Simulation summary

We ran PBE on Na2CO3 (C2/m) (+2% biaxial strain in the (010) plane) and found that its ΔE vs. the undeformed cell is 1.724 meV atom⁻¹ and its avg. in-plane stress (+ = tension) is 1.358 GPa.